* amorphous SiO2 bearing 2.1 trimethylsiloxy (OSiMe3) groups and 2.1 OH groups per nm², recoil ejection of OH from the surface, recoil: 8.33 eV to whole OH, direction: outward normal, surface attachment: 1 O-Si bond, depth of group's O below highest atom: 4.09 Å, cell: 1.45 nm², temperature: 0 K, one trajectory: r2SCAN molecular dynamics (remark: may be off, as the trajectory didn't conserve energy well; a learned potential made the glass) restoring force on OH at 5.64 fs 3.51 eV/Å, restoring force on OH at 11.57 fs 4.00 eV/Å, restoring force on OH at 19 fs 3.60 eV/Å, restoring force on OH at 27.68 fs 2.98 eV/Å, restoring force on OH at 42.63 fs 1.55 eV/Å, restoring force on OH at 68.13 fs 0.76 eV/Å